Calculated properties

compound & symmetry & system & functional & remark & result \\
\hline
reaction Co(tmeda)Cl2* → CoCl2* + tmeda* on Co(0001) & - & tmeda: tetramethylethylenediamine & optB88-vdW//rev-vdW-DF2 & this method puts whole depositions too far uphill; a bond is so stretched that an adsorbate may be little more than its pieces & surface reaction energy ΔE, each adsorbate in its own cell 0.38 eV \\
gas-phase reaction InMe2(SiH3) → InMe(SiH3) + Me & - & - & ωB97M(2)//PBE0-D3(BJ) & not checked against measurements & bond dissociation energy at 298 K (as an enthalpy) 266.6 kJ mol⁻¹ \\
appearance of F⁺ from gaseous Si(CF₃)F₂ under electron impact (co-products: Si(CF₃)F + 2 e⁻) & - & - & ωB97M-V//ωB97X-D3(BJ) & not checked against measurements & Eth (thermochemical, 0 K) 22.26 eV \\
[11̄00] symmetric tilt grain boundary with (224̄3) boundary plane in hcp Re & - & - & DFT-r2SCAN & may depend on the cell's size & largest interstitial void radius, measured to the nearest nucleus 2.16 Å \\
gaseous W(O)Me & - & name: methyloxotungsten & ωB97M-V//ωB97X-D3(BJ) & the doublet is spin-contaminated, so the true gap may differ much & electronic spin-state splitting E_doublet − E_quartet 0.17 eV \\
HF-mediated Ge–O bond breaking with H₃O⁺ participation in the oxidized-SiGe model compound Ge(OH)₂F-OSiH₃ in water & - & 3 further explicit waters, etchant at 1 mol/L, its parts already together, associative path & ωB97M-V/SMD//B3LYP-D4 & this method missed its lab check & in vacuo electronic energy contribution to the free energy of activation at 25 °C 76.4 kJ mol⁻¹; implicit solvation term in ΔG‡ (25 °C) -30.6 kJ mol⁻¹; ZPE correction to the activation free energy at 25 °C -3.4 kJ mol⁻¹; thermal enthalpy term ΔH‡_therm of the Gibbs energy of activation at 25 °C -0.2 kJ mol⁻¹; −TΔS contribution to ΔG‡ at 25 °C -2.1 kJ mol⁻¹ \\
Zr single atom on defective free-standing 1H-MoS₂ monolayer with a seven-atom vacancy (1 Mo + its 6 S neighbours) & - & - & r²SCAN+rVV10 & this method missed its lab check; the saddle is unconfirmed; may not be converged; the empty opening is metastable & energy of the transition state for crossing the sheet, with the free atom as zero -8.17 eV; transition-state energy for passing through the sheet, relative to bulk Zr -2.21 eV; energy change from an adatom on the pristine sheet to the transition state for crossing the sheet -5.21 eV \\
gas-phase reaction Ru(CH3)Cp(CO)2 → Ru(CH3)Cp(CO) + CO & - & - & rev-vdW-DF2//PBE0-D3(BJ) & the same calculation in ωB97M-V missed its lab check & enthalpy of reaction at 298 K 224.9 kJ mol⁻¹ \\
splitting of a free AuCl(PF₃) molecule into neutral Au(PF₃) and Cl fragments & - & - & ωB97M-V//ωB97X-D3(BJ) & not checked against measurements & BDE(0 K) 4.53 eV \\
aluminum & Fm3̄m & Zn on a lattice site & r²SCAN + defect scattering theory & - & residual resistivity per atomic percent in the dilute limit 0.269 μΩ cm per at.% \\
free pair of neutral bromine and zirconium atoms & - & lowest electronic state found, the interaction energy over the bare nuclei's repulsion & scalar-relativistic r²SCAN & not checked against measurements & screening function Φ(R = 0.7 Å) 0.0235; screening function Φ(R = 0.8 Å) 0.0167; screening function Φ(R = 0.9 Å) 0.0122 \\
amorphous Al₂O₃ surface with an OH density of 7.2 nm⁻² & - & MoCl5 adsorbed on a full inhibitor layer of butyltrihydroxysilane (bound by Si(nBu)(OH)3 + OH* → SiC4H11O3* + H2O; 3.6 per nm²), less one molecule per cell,, 1.11 nm² cell & optB88-vdW//r²SCAN+rVV10 & not checked against measurements; includes a rearrangement of the surface; one patch of a glass that a learned potential made; the reference layer relaxed to a lower form; the slab has a lower form & molecular adsorption energy, E(surface + molecule) − E(surface) − E(molecule) -1.41 eV \\
amorphous InGaZnO4 of low density (5.24 g/cm³) & - & Ga atom (bonded to 4 O; 3.71 Å from the defect) at interstitial H (charge -1; as H on metal; nearest metals In at 1.7 Å, Ga at 3.1 Å, Ga at 3.5 Å, Zn at 3.7 Å and Ga at 3.7 Å) & HSE06 on r²SCAN geometries & such values missed their lab check; a learned potential made the glass; usually not the lowest form at this charge; the sign means little, as η is near 1 & C_Q(⁷¹Ga) 29.9 MHz \\
(La,Ge):ZrO₂, tetragonal P42/nmc, 12.5% La plus 6.25% Ge cation-site substitution with compensating vacancies on 3.12% of O sites & - & stress-free, one quasi-random Zr26La4Ge2O62 cell & r²SCAN+rVV10 & the tetragonal cell is distorted, and is tetragonal only on average & Born effective charge Z* of La (average) 4.23 e; Born effective charge Z* of Zr (average) 5.38 e; Born effective charge Z* of Ge (average) 3.87 e; Born effective charge Z* of O (average) -2.65 e \\
process HCl + Ti(OH)₃(NH₂) → NH₃ + TiCl(OH)₃ in the aqueous phase & - & undissociated molecules at 1 mol/L in pure water, no explicit solvent & ωB97M-V/SMD//B3LYP-D4 & checked against only a few measurements & ΔG of reaction (25 °C) -49.4 kJ mol⁻¹; reaction electronic energy -42.6 kJ mol⁻¹ \\
gas-phase dissociative electron attachment e⁻ + ZrCl3(OiPr) → ZrCl2(OiPr) + Cl⁻ & - & - & PBE0-D3(BJ)//ωB97X-D3(BJ) & not checked against measurements & Eth (thermochemical, 0 K) 1.46 eV \\
gaseous GaMe(OH2) & - & name: aqua(methyl)gallium & r²SCAN-D4//ωB97X-D3(BJ) & not checked against measurements; more diffuse functions might bind the anion more; the ion is at best metastable; a dipole-bound anion wouldn't show in this basis & adiabatic EA with the anion optimized to a complex of weakly interacting fragments 0.19 eV \\
*MoO(OH) → *MoO₂ + *H on Mo₃Si(110) (Si-terminated) & - & - & harmonic transition-state theory on RPBE//rev-vdW-DF2 & - & log10 of the forward rate coefficient in s⁻¹ at 200 °C 3.8; log10 of the forward rate coefficient in s⁻¹ at 300 °C 5.4; log10 of the forward rate coefficient in s⁻¹ at 400 °C 6.5; log10 of the reverse reaction rate per site in s⁻¹ at unit coverages and 300 °C 2.6 \\
clean ruthenium (0001) surface & - & reaction [C2H5O]* + Ru(dmbd)(CO)3 → [C2H5O]Ru(dmbd)(CO)2* + CO (Ru(dmbd)(CO)3 = tricarbonyl(2,3-dimethylbutadiene)ruthenium) at a full inhibitor layer of ethanol (bound by EtOH → C2H5O* + ½ H2; 5.7 per nm²), 1.57 nm² cell, gas at 10 Pa & transition-state theory on optB88-vdW//r²SCAN+rVV10 & not checked against measurements; a spectator ligand has slipped on or left its metal; an unconfirmed saddle; with estimated vibrations & decadic logarithm of the rate coefficient in s⁻¹ for reaction out of the adsorbed state at 250 °C -10.7 \\
Au₃Ca₅ & I4/mcm & r2SCAN structure & r²SCAN + Boltzmann transport with a constant mean free path & this method missed its lab check; a component's sign depends on the scattering that is assumed & ordinary low-field Hall coefficient RH for B ∥ a at 295 K (negative for electrons) -9.79 ×10⁻¹⁰ m³/C; low-field ordinary Hall coeff. (295 K, B ∥ c, n-type negative) 1.38 ×10⁻¹⁰ m³/C; ordinary Hall coefficient R0 in the weak-field limit at 295 K, averaged over directions (negative for electron-like carriers) -6.07 ×10⁻¹⁰ m³/C \\
Cl substituting for Si at the coincidence interface of tetragonal WSi2(110) with Si-terminated 3C-SiC(111) & - & one solute atom per 0.71 nm², matched at 4:9 surface cells, rotated by 0.2°, SiC strained by -1.7% and -2.5% & RPBE & not checked against measurements; an idealized interface, with no sites tried inside the SiC & lowest segregation energy, referenced to a substitutional site in bulk WSi₂ (negative values favour segregation) -3.08 eV \\
SiHCl₃ on an amorphous SiO₂ surface with an Si-CH₃ density of 4.1 nm⁻² & - & coverage 0.69 per nm², intact & ωB97M-V//r²SCAN+rVV10 & not checked against measurements; one small patch, and a learned potential made the glass & E_slab+ads − E_slab − E_ads,free -0.53 eV \\
Ta((CH3)3CN)(N(CH3)2) adsorbed on Si-terminated TaSi2(10-12) & - & - & RPBE//rev-vdW-DF2 & the same calculation in rev-vdW-DF2 missed its lab check & reaction energy to form it from solid tantalum and gaseous CH₄, NH₃ and H₂ 4.64 eV \\
substitutional Cl on Si sites at the (111) twin boundary of MnP-type NiSi & - & most stable site, one solute atom per 1.14 nm² & DFT-r2SCAN & - & minimum Cl-Ni distance from the solute 2.25 Å; minimum Cl-Si distance from the solute 2.92 Å; V_Vor(Cl solute) 14.3 Å^3 \\